{"formula": "rutile VO2", "sg": "P42/mnm", "xc": "vdW-DF", "net magnetic moment μ [μ_B/atom]": 0.33}
{"formula": "CuGeSm", "sg": "P4/nmm, No. 129", "xc": "N12", "remark": "not the ground state", "net magnetic moment μ [μ_B/atom]": 1.92}
{"formula": "TaZrTi2O8", "sg": "P422", "xc": "SCAN", "net magnetic moment μ [μ_B/atom]": 0.08}
{"formula": "As₂BaO₈V", "sg": "C2/m, No. 12", "case": "at 10 GPa", "xc": "DFT-r2SCAN", "net magnetic moment μ [μ_B/atom]": 0.08}
{"formula": "CoNi₃Pd₄", "sg": "R3m, No. 160", "xc": "DFT-r2SCAN", "net magnetic moment μ [μ_B/atom]": 0.72}
{"formula": "AgCoPt₄Ru₂", "sg": "P4/mmm, No. 123", "xc": "DFT-HSE06", "net magnetic moment μ [μ_B/atom]": 1.15}
{"formula": "FeOBr (iron(III) oxybromide)", "sg": "P2/c, No. 13", "xc": "BEEF-vdW", "net magnetic moment μ [μ_B/atom]": 0.00}
{"formula": "CoMn₄Ni₄Pt", "sg": "P4/m, No. 83", "case": "+3% biaxial strain in the (001) plane", "xc": "DFT-PBEsol", "remark": "not the ground state", "net magnetic moment μ [μ_B/atom]": 1.68}
{"formula": "Ag₃Se₄V", "sg": "Imm2, No. 44", "xc": "DFT-PBEsol", "net magnetic moment μ [μ_B/atom]": 0.06}
{"formula": "F₁₂MnSnTl₄", "sg": "R-3m, No. 166", "xc": "DFT-r2SCAN", "net magnetic moment μ [μ_B/atom]": 0.17}
{"formula": "VPtSe4", "sg": "C2/m", "xc": "rev-vdW-DF2", "net magnetic moment μ [μ_B/atom]": 0.20}
{"formula": "Al₂Co₃Se₆", "sg": "R3, No. 146", "case": "spins 120° order", "xc": "DFT-HSE06", "net magnetic moment μ [μ_B/atom]": 0.00}